Task: estimate the DFT (r2SCAN) result for Co5 Hf1 (No. 216).
Answer: mass density 10.49 g/cm^3, energy relative to competing phases 45 meV atom⁻¹, E_coh per atom 5.12 eV per atom and density of states at the Fermi energy 0.97 per eV per atom

Task: estimate the r2SCAN+rVV10 result for RbSnF3 (R3m).
Answer: mass density 4.21 g/cm^3 and E_coh per atom 4.04 eV per atom

Task: estimate the DFT (r2SCAN) result for Gd1 Ir4 Mg1 (No. 216).
Answer: mass density 15.25 g/cm^3, energy relative to competing phases 24 meV atom⁻¹, E_coh per atom 6.26 eV per atom and density of states at the Fermi energy 0.92 per eV per atom

Q: What does r2SCAN+U give for FeTiO(PO4) (C2/m)?
A: The mass density is 3.83 g/cm^3.

Q: What does r2SCAN+rVV10 give for KTlPb2S3 (C2/m)?
A: The mass density is 6.21 g/cm^3 and the E_coh per atom is 3.43 eV per atom.

Task: estimate the DFT (r2SCAN) result for Al1 K1 Te2 (No. 140).
Answer: mass density 4.07 g/cm^3 and E_coh per atom 3.21 eV per atom

Q: What does DFT (r2SCAN) give for C1 Cu3 Re4 (No. 187)?
A: The mass density is 15.46 g/cm^3, the energy relative to competing phases is 163 meV atom⁻¹, the E_coh per atom is 6.05 eV per atom and the density of states at the Fermi energy is 0.48 per eV per atom.

Q: What does r2SCAN+rVV10 give for PtF2 (Immm)?
A: The mass density is 10.29 g/cm^3, the energy relative to competing phases is 144 meV atom⁻¹, the E_coh per atom is 3.70 eV per atom and the density of states at the Fermi energy is 0.20 per eV per atom.

Q: What does r2SCAN+U give for Cr1 Mn1 O6 Ti2 (No. 1)?
A: The mass density is 4.59 g/cm^3 and the energy relative to competing phases is 46 meV atom⁻¹.

Q: What does r2SCAN+rVV10 give for cadmium silicon diarsenide (No. 33)?
A: The mass density is 5.08 g/cm^3, the energy relative to competing phases is -44 meV atom⁻¹ and the E_coh per atom is 3.25 eV per atom.
Experimentally, CdSiAs2 (chalcopyrite, I-42d) has a density of 5.12 g/cm³ (X-ray density, X-ray diffraction).

Task: estimate the DFT (r2SCAN) result for Fe6Rh2N (P4mm).
Answer: mass density 8.46 g/cm^3, energy relative to competing phases 65 meV atom⁻¹, E_coh per atom 4.96 eV per atom and density of states at the Fermi energy 0.44 per eV per atom

Q: What does DFT (r2SCAN) give for Hf1 Mn1 N2 (No. 156)?
A: The mass density is 8.85 g/cm^3, the energy relative to competing phases is 1 meV atom⁻¹ and the E_coh per atom is 6.13 eV per atom.

Q: What does DFT-PBE give for SrFe2As2 (I4/mmm)?
A: The mass density is 6.12 g/cm^3, the energy relative to competing phases is -38 meV atom⁻¹, the E_coh per atom is 4.03 eV per atom and the density of states at the Fermi energy is 0.18 per eV per atom.
As measured, SrFe2As2 (I4/mmm) has a density of 6.098 g/cm³ (ThCr2Si2 type, single crystal, 250 K, single-crystal x-ray diffraction).

Q: What does DFT (r2SCAN) give for Ag2 As1 Rb1 S4 (No. 121)?
A: The mass density is 4.29 g/cm^3, the energy relative to competing phases is -9 meV atom⁻¹ and the E_coh per atom is 3.11 eV per atom.

Q: What does r2SCAN+U give for MgFe3O6 (R3)?
A: The mass density is 4.74 g/cm^3, the energy relative to competing phases is 68 meV atom⁻¹ and the density of states at the Fermi energy is 0.36 per eV per atom.

Q: What does DFT (r2SCAN) give for Ag1 Co3 Cr1 Se5 (No. 160)?
A: The mass density is 5.70 g/cm^3 and the E_coh per atom is 3.70 eV per atom.

Q: What does r2SCAN+rVV10 give for CsCu2AuTe2 (C2/m)?
A: The mass density is 7.41 g/cm^3 and the E_coh per atom is 3.38 eV per atom.

Q: What does DFT (r2SCAN) give for Mn3 O4 Sr1 (No. 221)?
A: The mass density is 5.24 g/cm^3, the energy relative to competing phases is 242 meV atom⁻¹ and the E_coh per atom is 4.81 eV per atom.

Q: What does DFT (r2SCAN) give for O5 Pa1 Ta1 (No. 28)?
A: The mass density is 8.14 g/cm^3, the energy relative to competing phases is 17 meV atom⁻¹ and the E_coh per atom is 7.55 eV per atom.

Task: estimate the r2SCAN+U result for Ag2Mn3O8 (C2).
Answer: mass density 5.71 g/cm^3 and energy relative to competing phases 33 meV atom⁻¹

Task: estimate the DFT-PBE result for Co1 F4 O2 W1 (No. 8).
Answer: mass density 4.75 g/cm^3, energy relative to competing phases -16 meV atom⁻¹ and E_coh per atom 5.24 eV per atom

Q: What does DFT (r2SCAN) give for La6Mn4P4O7 (Pccm)?
A: The mass density is 5.53 g/cm^3, the energy relative to competing phases is 34 meV atom⁻¹ and the E_coh per atom is 5.87 eV per atom.

Task: estimate the DFT (r2SCAN) result for Cu2 Pt3 Sr1 (No. 65).
Answer: mass density 12.70 g/cm^3, energy relative to competing phases 118 meV atom⁻¹, E_coh per atom 4.91 eV per atom and density of states at the Fermi energy 0.50 per eV per atom

Q: What does r2SCAN+U give for Fr2 Mn1 O6 Te1 (No. 164)?
A: The mass density is 6.15 g/cm^3 and the energy relative to competing phases is 21 meV atom⁻¹.

Task: estimate the DFT-PBE result for CsGaSe2 (I-4).
Answer: mass density 4.50 g/cm^3, energy relative to competing phases 50 meV atom⁻¹ and E_coh per atom 3.09 eV per atom

Q: What does DFT (r2SCAN) give for Be1 Ca1 N3 V1 (No. 9)?
A: The mass density is 3.47 g/cm^3, the energy relative to competing phases is 39 meV atom⁻¹ and the E_coh per atom is 5.39 eV per atom.

Task: estimate the DFT (r2SCAN) result for LiTiFeH6 (F-43m).
Answer: mass density 3.36 g/cm^3, energy relative to competing phases 30 meV atom⁻¹ and E_coh per atom 3.05 eV per atom

Q: What does r2SCAN+D4 give for P14 S6 (No. 1)?
A: The mass density is 2.18 g/cm^3.

Q: What does DFT (r2SCAN) give for Mo1 O4 W1 (No. 2)?
A: The mass density is 8.71 g/cm^3, the E_coh per atom is 6.24 eV per atom and the density of states at the Fermi energy is 0.24 per eV per atom.

Q: What does DFT-PBE give for Cl4 Cs2 O2 Ru1 (No. 139)?
A: The mass density is 3.16 g/cm^3, the energy relative to competing phases is -5 meV atom⁻¹ and the E_coh per atom is 3.55 eV per atom.

Q: What does r2SCAN+rVV10 give for KNa2BiF6 (R3)?
A: The mass density is 4.35 g/cm^3, the energy relative to competing phases is 61 meV atom⁻¹ and the E_coh per atom is 3.94 eV per atom.

Task: estimate the r2SCAN+rVV10 result for Cs1 Cu1 Hg2 Te3 (No. 131).
Answer: mass density 6.78 g/cm^3, E_coh per atom 2.38 eV per atom and density of states at the Fermi energy 0.004 per eV per atom